Formula  Symmetry  System  Functional  Remark  Result
ZrIrCuIn  F-43m  -  HSE03  without LO-TO splitting  top zone-centre optical mode 190 cm^-1
Hf₂S₃Se₃Zr  P3m1, No. 156  pressurized to 1 GPa  HSE06+D3  -  calculated Eg (direct) 1.688 eV